crystal  symmetry  functional  formation energy [eV atom⁻¹]
Mn2FePtNi2  P4mm  r2SCAN meta-GGA  -0.3